DFT results

GFN1-xTB (tight binding) run on InGa2AlP2As2 (space group Fmm2) finished: elastic Debye temperature = 306.9 K
SevenNet-l3i5 (machine-learned potential) run on RhNi₃Se₈ (space group P3̄m1), neutral selenium on the nickel site, 36-atom cell, μ_i = μ_i(pure element) (remark: doubtful: it includes the strain energy of another functional's geometry) finished: formation energy = 1.41 eV
PBEsol run on Hf2Pt12AlGa (space group I4/mmm) finished: formation energy = -0.86 eV per atom
r2SCAN run on Ag₂TlInS₄ (space group I4̄) finished: calculated band gap = 0.23 eV
PBEsol run on Sc₅Ir₃ (space group P1̄), neutral interstitial hydrogen atom, 32-atom supercell finished: density of states within about 0.4 eV of the Fermi level = 0.737 states/eV per atom
PBEsol run on CaGa₂Al (space group Pnma), neutral gallium on the aluminum site, 32-atom cell, μ_i = μ_i(pure element) finished: formation energy = -0.08 eV
HSE06 run on Mg₂RhSi(101̄0) (space group P6₃/mmc), 10.8 Å thin film (remark: doubtful: it includes the strain energy of another functional's geometry) finished: surface energy = 1.70 J/m²
HSE06 run on RhPtGe₂ (space group Pmn2₁) finished: density of states within about 0.2 eV of the Fermi level = 0.116 states/eV per atom